First-principles data

At the r²SCAN + spin-orbit coupling level, InSeF in C2/m, monoclinic shows a valence spin splitting of 0.00 meV, a valence spin splitting coefficient α of 0.00 eV Å, a conduction spin splitting of 0.00 meV and a conduction spin splitting coefficient α of 0.00 eV Å.
According to r²SCAN + spin-orbit coupling, Fr2CdS2 in Ibam, orthorhombic has a valence spin splitting of 0.00 meV, a valence spin splitting coefficient α of 0.00 eV Å, a conduction spin splitting of 0.00 meV and a conduction spin splitting coefficient α of 0.00 eV Å.
At the r²SCAN + spin-orbit coupling level, Sr5(AsO4)3F apatite shows a valence spin splitting of 0.00 meV, a valence spin splitting coefficient α of 0.00 eV Å, a conduction spin splitting of 0.00 meV and a conduction spin splitting coefficient α of 0.00 eV Å.
At the r²SCAN + spin-orbit coupling level, Pb(BF4)2 in C2/m, monoclinic shows a valence spin splitting of 0.00 meV, a valence spin splitting coefficient α of 0.00 eV Å, a conduction spin splitting of 0.00 meV and a conduction spin splitting coefficient α of 0.00 eV Å.
At the r²SCAN + spin-orbit coupling level, Li2BaGeTeSe3 in Cm shows a valence spin splitting of 12 meV, a valence spin splitting coefficient α of 0.22 eV Å, a conduction spin splitting of 0.00 meV and a conduction spin splitting coefficient α of 0.13 eV Å.
According to r²SCAN + spin-orbit coupling, BaGe2 (barium digermanide) in Pnma, orthorhombic has a valence spin splitting of 0.00 meV, a valence spin splitting coefficient α of 0.00 eV Å, a conduction spin splitting of 0.00 meV and a conduction spin splitting coefficient α of 0.00 eV Å.
At the r²SCAN + spin-orbit coupling level, ZrP2Se6 in R3, rhombohedral shows a valence spin splitting of 52 meV and a conduction spin splitting of 42 meV.
According to r²SCAN + spin-orbit coupling, BaSrH2Se in Cmcm, orthorhombic has a valence spin splitting of 0.00 meV, a valence spin splitting coefficient α of 0.00 eV Å, a conduction spin splitting of 0.00 meV and a conduction spin splitting coefficient α of 0.00 eV Å.
At the r²SCAN + spin-orbit coupling level, CsMo3Br3Cl4 in P-31c shows a valence spin splitting of 0.00 meV, a valence spin splitting coefficient α of 0.00 eV Å, a conduction spin splitting of 0.00 meV and a conduction spin splitting coefficient α of 0.00 eV Å.
According to r²SCAN + spin-orbit coupling, KLiY2Se4 in Cmcm has a valence spin splitting of 0.00 meV, a valence spin splitting coefficient α of 0.00 eV Å, a conduction spin splitting of 0.00 meV and a conduction spin splitting coefficient α of 0.00 eV Å.
According to r²SCAN + spin-orbit coupling, inverse spinel Zn2SnO4 in Imma has a valence spin splitting of 0.00 meV, a valence spin splitting coefficient α of 0.00 eV Å, a conduction spin splitting of 0.00 meV and a conduction spin splitting coefficient α of 0.00 eV Å.
According to r²SCAN + spin-orbit coupling, Rb2GeW3O12 in C2, monoclinic has a valence spin splitting of 0.00 meV and a conduction spin splitting of 180 meV.